Calculated properties

Calculations on the (10-11) surface of Pd3Se2 (R32) (slab: large) with BEEF-vdW, on RPBE's structures yield an adsorption energy ΔE_C calculated with the BEEF-vdW functional of 3.26 eV, a BEEF-vdW adsorption energy of CH₃ of 1.00 eV and a carbon adsorption energy minus CH₃ adsorption energy calculated with the BEEF-vdW functional of 2.26 eV.